DFT results

the gas-phase dissociation SnCl2(NEt2) → SnCl(NEt2) + Cl was studied in B2GP-PLYP-D3(BJ)//ωB97X-D3(BJ) (remark: not checked against measurements), where its bond strength (BDE, 0 K) equals 2.13 eV.
Within PBEsol on rescaled r²SCAN geometries, P trapped at a vacancy in Cu [Fm-3m] (vacancies in equilibrium, under 1 bar each of PH3 and H2, if no compound forms) (remark: not checked against measurements; beyond the dilute limit, so only a formal value) is found to have a common logarithm of the equilibrium P-to-host atom ratio in solid solution at 100 °C of 3.8, a common logarithm of the equilibrium P-to-host atom ratio in solid solution at 400 °C of 2.8 and a common logarithm of the equilibrium P-to-host atom ratio in solid solution at 800 °C of 2.4.
Within transition-state theory on optB88-vdW//r²SCAN+rVV10, the reaction [C4H9N]H* + Hf(NMe2)4 → [C4H9N]Hf(NMe2)3* + HNMe2 (Hf(NMe2)4 = tetrakis(dimethylamido)hafnium) at a full inhibitor layer of butylamine (bound by BuNH2 + OH* → C4H10N* + H2O; 4.2 per nm²) on amorphous HfO2 with 6.7 OH per nm² (1.19 nm² cell, gas at 10 Pa) (remark: not checked against measurements; one patch of a glass that a learned potential made; with estimated vibrations) is found to have a log10 of the site-normalized net reaction rate in s⁻¹ at 150 °C, with competing channels neglected of -25.6, a log10 of the site-normalized net reaction rate in s⁻¹ at 250 °C, with competing channels neglected of -22.2 and a log10 of the site-normalized net reaction rate in s⁻¹ at 350 °C, with competing channels neglected of -19.9.
Within ωB97M-V//r²SCAN+rVV10, aniline adsorbed on Ge(100)-(2×1), with one H on each dimer atom (associative (non-dissociative) adsorption at 0.78 nm⁻²) (remark: not checked against measurements) is found to have an adsorbate binding energy E_b (more negative = stronger binding) of -0.47 eV.